We ran DFT-PBEsol on a neutral H interstitial in Ca2Ni4AlSi3 in P-4m2 (30-atom cell, from the pure elements) and found that its formation energy is -0.27 eV.
When a neutral Cu vacancy (V_Cu) in In4CuIr in P4/mmm, tetragonal (24-atom host supercell, chemical potentials taken from the elemental phases) is calculated with DFT-HSE06 (remark: doubtful: it includes the strain energy of another functional's geometry), the formation energy is 0.40 eV.
When a neutral Fe vacancy (V_Fe) (8-fold site) in Fe5Gd in P6/mmm, hexagonal (36-atom supercell, Fe-rich conditions) is calculated with DFT-PBEsol, the formation energy is 2.32 eV.
We ran r2SCAN+D3(BJ) on a neutral Ga antisite on the Al site (Ga_Al) (site 3 of 3) in Al3Ga2In2As7 in Cm, monoclinic (56-atom host supercell, chemical potentials taken from the elemental phases) and found that its formation energy is 0.35 eV.